{"formula": "IrPdO4", "sg": "Cmmm", "case": "+2.25% biaxial strain in the (001) plane", "xc": "DFT (PBEsol)", "remark": "doubtful", "V/N [A^3/atom]": 11.0}
{"formula": "CdZn3Se2STe", "sg": "Cm", "xc": "PET-OMAD-S (machine-learned potential)", "V/N [A^3/atom]": 24.3}
{"formula": "PdAu3", "sg": "Imm2", "xc": "EAM (force field)", "V/N [A^3/atom]": 16.4}
{"formula": "tetragonal Al3PdIr2", "sg": "P4/mmm", "xc": "DFT (PBEsol)", "V/N [A^3/atom]": 13.6}